With r²SCAN+rVV10, we obtain for Sc5Co2In4 (Pbam, no. 55) a calculated electronic band gap of 0.00 eV. Calculations on Cs3K3Te2SSe3 (R3, no. 146) with TASK yield a conduction-band effective mass of 0.58 m₀. Calculations on a neutral B vacancy in Pt2Pd4B (Fddd) (28-atom cell, from the pure elements) with PET-OMat-S (machine-learned potential) yield a formation energy of 1.51 eV. Calculations on a B substitutional on C (BC) (site 6 of 7) in Hf2Ta3Nb2C7 (I4mm, no. 107) (x_B = 7.14%) with HSE yield a DOS near E_F (about ±0.4 eV) of 0.236 states/eV per atom. Calculations on a neutral C interstitial defect (C_i) in NdFe4P12 (Im-3, no. 204) (simulation box of 34 atoms) with optPBE-vdW (remark: doubtful) yield a DOS near E_F (about ±0.4 eV) of 0.222 states/eV per atom, a net magnetic moment of the simulation cell (spin only) of 0.001 μB and a max. atomic spin moment m_s of 2.929 μB. With r²SCAN, we obtain for Y2Pt4NiAl3 (P-4m2) a lattice parameter a of 4.053 Å and a length of lattice vector c of 10.80 Å. With HSE, we obtain for a Sr substitutional on Ba (SrBa) in Ba2Au (I4/mmm, no. 139) (1 out of 18) a ΔE_sub of 0.05 eV. Calculations on a Cd substitutional on Ge (CdGe) in Hf4Co7Ge6 (Im-3m, no. 229) (1 out of 12) with r²SCAN+SOC yield a DOS near E_F (about ±0.4 eV) of 0.384 states/eV per atom. With GGA-PBEsol, we obtain for Hf2Ru6C (Fm-3m, no. 225) a formation energy per atom of -0.34 eV atom⁻¹. Calculations on the neutral Ir self-interstitial (Ir_i) in Sc2Ir5P2 (P4/mmm, no. 123) (simulation box of 36 atoms) with HSE yield a DOS near E_F (about ±0.4 eV) of 0.240 states/eV per atom. With GGA-PBEsol, we obtain for a neutral Zn vacancy in LaSc2Zn (P4/mmm) (32-atom cell) a DOS near E_F (about ±0.4 eV) of 1.288 states/eV per atom. With PBEsol+DMFT, we obtain for Ta4NiP (P4/mcc, no. 124) a largest screened d-shell local moment in the paramagnetic phase of 0.059 μB, a maximum short-time (τ = 0) d-shell moment of 1.091 μB and a quasiparticle mass renormalisation of 1.041. Calculations on NiPt3O8 (P-3m1, no. 164) with r²SCAN (remark: doubtful: it includes the strain energy of another functional's geometry) yield an enthalpy of mixing ΔH_mix from the P-3m1 end members NiO2 and PtO2 of 19.72 meV atom⁻¹. With r²SCAN, we obtain for a (10-10)-oriented surface of Ti6Pb2O (P-3m1, no. 164) (20.6 Å thin film) a surface energy γ of 1.33 J/m^2. With HSE12s, we obtain for the (0001) surface of Cu3Al (P63/mmc) (8.4 Å film) (remark: doubtful) a DOS near E_F (about ±0.2 eV) of 0.287 states/eV per atom. Calculations on a neutral Sb vacancy defect (VSb) (5-fold site) in La2Pd4AgSb3 (P-4m2, no. 115) (simulation box of 30 atoms) with r²SCAN yield a mean outward relaxation of the nearest neighbours around the defect of -0.621 Å and a largest displacement of a host atom of 1.598 Å.